| formula | symmetry | case | functional | remark | result | observed |
|---|---|---|---|---|---|---|
| RbLaV2O7 | Amm2 | - | r2SCAN meta-GGA | - | net magnetic moment μ 0.00 μB per atom | - |
| SiO2: α-quartz with 1 B added, and 1 O and 1 Si removed, in charge state −1, structure 33d2df | - | - | r2SCAN meta-GGA | - | E_rel (start = 0) -0.91 eV | - |
| LiPt2 | Fd-3m | (111) face, same facet, different termination | DFT (PBE) | - | surface energy γ 1.16 J m⁻² | - |
| perovskite cadmium metastannate | - | - | r²SCAN+rVV10 | - | ρ_calc 7.72 g cm⁻³; energy above the convex hull of competing phases 4 meV atom⁻¹; crystal binding energy relative to isolated atoms 4.38 eV per atom | density 7.615 g/cm³ (perovskite type, X-ray cell volume) |
| IrTaO4 | I41md | titanium replacing tantalum | the study of a defect (r²SCAN, against HSE06's band edges) | - | energy of formation of the defect with the Fermi energy at the gap centre, in the growth limit that favours it -0.93 eV | - |
| KLi3SiO4 | I41/a | - | r2SCAN meta-GGA | - | volume per atom 10.9 Å³/atom | - |
| BaAuIn | Pnma | (101) surface | r2SCAN meta-GGA | - | surface energy γ 0.47 J m⁻² | - |
| K2PtS2 | Immm | - | r²SCAN+rVV10 | - | net magnetic moment μ 0.00 μB per atom | - |
| NdEuNi3As4 | P4mm | (001) surface | RPBE | - | H adsorption energy (RPBE) -0.21 eV; RPBE Ead(CH3) 0.63 eV; difference in adsorption energy (H minus CH3) calculated with the RPBE functional -0.84 eV | - |
| Pd on Pt(111) at +1.5% strain and 180 °C | - | - | RPBE | - | center of the d band -1.80 eV; energy change of the most favourable swap with the second atomic layer -0.03 eV; E_ads(CO) -1.55 eV | - |
| Gd3Y2Pt2Pb | I-42m | interstitial H | r2SCAN meta-GGA | - | single-atom hydrogen binding energy in the host 1.21 eV; effective volume of one added hydrogen atom -1.7 Å3; net spin moment change of the simulation cell after inserting one hydrogen atom -1.51 Bohr magnetons | - |
| RbAs4O6I | P6/mmm | - | HSE06 hybrid DFT | - | calculated direct band gap 4.20 eV | - |
| Nb-doped WS2 (10^20.7 cm⁻³) grown at 1000 °C with an anion share of 0.85 | - | - | HSE06 defect energies with mass action | - | log10 of the hole concentration in cm⁻³ 20.70; log₁₀ of the solubility C_sol in cm⁻³ 20.61; dopant supersaturation 0.0622 eV | - |
| K-doped SnS (10^18.56 cm⁻³) grown at 300 °C with an anion share of 1 | - | - | Our DFT code (r²SCAN) | - | log10 of the hole concentration in cm⁻³ 19.46; dopant supersaturation 0.0416 eV | - |
| calcium hydroxychloride (Ca(OH)Cl) | P63mc | - | HSE06 hybrid DFT | - | calculated direct band gap 6.98 eV | - |
| Cs2SnCl4 | Aea2 | - | the study of doping limits (r²SCAN+rVV10, against HSE06's band edges) | - | EF − EV at the p-type doping limit 0.76 eV; E_CBM − E_pin for n-type doping 1.34 eV; larger of the n-type and p-type doping limits 1.34 eV | - |
| KVTeO6 | P3 | neutral oxygen vacancy, O-rich growth conditions | r2SCAN meta-GGA | - | E_f 1.42 eV | - |
| Co2NiAl3 | P-3m1 | interstitial hydrogen | r2SCAN meta-GGA | - | single-atom hydrogen binding energy in the host -0.62 eV; effective volume of one added hydrogen atom 3.4 Å3; net spin moment change of the simulation cell after inserting one hydrogen atom 0.60 Bohr magnetons | - |
| PdTaNbS6 | Cm | - | r²SCAN+rVV10 | - | formation energy from the elements -0.97 eV per atom | - |
| Ag2TaSbO6 | R-3 | (2-1-13) surface | r²SCAN+rVV10 | may be polar | surface energy γ 1.46 J m⁻² | - |
| PtSiS | P213 | - | TASK | - | calculated smallest vertical gap minus fundamental gap at the TASK level 0.28 eV | - |
| orthorhombic strontium hydride | - | element: H, temperature: 600, vacancies: 2 | PET-MAD, by classical dynamics | - | log10 H self-diffusivity (or upper limit) in MD simulations with a universal machine-learned force field at T = 600 K and 2% H-site vacancy concentration -6.01 cm²/s; log₁₀ of the MD-simulated 600 K H ionic conductivity σ (H vacancy fraction 2%, universal MLIP, may be an upper limit) -0.83 S/cm; activation energy of hydrogen self-diffusion with 2% vacancies on the hydrogen sublattice from molecular dynamics with a universal machine-learning interatomic potential 0.27 eV | - |
| Na3Cu3Se2S | Cmcm | - | HSE06 hybrid DFT | - | calculated direct band gap 1.36 eV | - |
| rubidium germanium chloride (RbGeCl3) | P21/m | - | a fit to the RPA's screening (on r²SCAN's bands) | - | inverse screening length 1.23 Å⁻¹ | - |
| ThCBr | C2/m | - | r²SCAN+D4 | - | formation energy from the elements -1.26 eV per atom | - |
| Al4SiO4 | Cmc21 | - | r2SCAN meta-GGA | - | ρ_calc 2.38 g cm⁻³; energy above the convex hull of competing phases 191 meV atom⁻¹; crystal binding energy relative to isolated atoms 5.64 eV per atom | - |
| AcSi2P2N7 | Pmn21 | - | r2SCAN meta-GGA | - | formation energy from the elements -1.16 eV per atom | - |
| PbCuBr3 | Cmcm | interstitial hydrogen | the study of a defect in HSE06 (on r²SCAN+rVV10's structures) | - | donor level below the CBM (HSE06) 1.16 eV; EA − E_VBM of the defect (HSE06) 1.51 eV; HSE06 depth of the defect's deepest level from the nearer band edge 1.16 eV | - |
| Si: the Si(001) surface with 1 C, 1 O and 2 H added, structure 5e85c0 | - | - | r2SCAN meta-GGA | - | E_rel (start = 0) -0.51 eV | - |
| co-doped GeSi alloy (Si fraction: 35%, Ga doping: 10^20.7/cm³, Sn doping: 10^20/cm³, growth conditions: 550 °C and 10^0 bar hydrogen) | - | - | Our DFT code (r²SCAN) | in holes, at the solubility limit | log10 of the doping limit in cm⁻³ 20.47 | - |
| SnTa2O6 | C2/c | - | HSE06 hybrid DFT | - | calculated direct band gap 3.09 eV | - |
| Nb-doped MoS2 (10^19.4 cm⁻³) grown at 1100 °C with an anion share of 0.9 | - | - | VASP (PBEsol) | - | log10 of the hole concentration in cm⁻³ 18.90; acceptor level EA 0.0980 eV; log₁₀ of the solubility C_sol in cm⁻³ 21.00; dopant supersaturation -1.02 eV | - |